DFT results

crystal  symmetry  case  theory  computed Eg [eV]
CuGa4AlTe8  P-42m  -1.5% uniaxial strain along [001]  HSE06  1.1
Ga7 In1 Se5 Te3  P3m1, No. 156  under biaxial strain of +1.5% in the (0001) plane  HSE06+D3  0.9
Cl4 Sb4 Se3 Te1  P3m1, No. 156  under biaxial strain of -0.8% in the (0001) plane  rVV10  0.8
Cd1 Na2 S4 Si1  I-42m, No. 121  -  HSE06  2.9
Cd2 Mg1 S6 Zn3  P3m1, No. 156  under biaxial strain of +1% in the (11-20) plane  HSE06  2.5
V2TaGe6  C222  on the lattice of Hf2TaGe6  MS0  0.0
Ba1 Sn2 Te3  P-3m1, No. 164  P-3m1 ordering, 17% unlike pairs  WC  0.4
Cd1 Hg2 S2 Se1  Cmc2_1, No. 36  under an applied pressure of 4.5 GPa  PBEsol  0.0
B1 Ga4 P5  R3m, No. 160  under an applied pressure of 6 GPa  r²SCAN  1.0
Cu1 H6 Ir1 Li2  P-3m1, No. 164  same cell size and shape as NaLi2IrH6  DSH  4.6
C4H5NO4S  P-1  -  B3LYP  5.3
B2 Ca1 Pb2 Se6  C2/m, No. 12  -  HSE06  1.5
Ga2 N5 Sc3  I-4m2, No. 119  same cell size and shape as In3Ga2N5  HSE06  3.2
Co1 H6 Rb1 Zn1  P312, No. 149  -  HSE06  3.2
Ir7 Sn1  Fm-3m, No. 225  +1.6% axial strain in the [110] direction  PBEsol  0.0
As1 Bi1 La1 Lu1  R3m, No. 160  under biaxial strain of +3% in the (0001) plane  r²SCAN+D4  0.0